- monoclinic Mg2Al2SbN5 (P21, No. 4): r2SCAN V/N 12 A^3/atom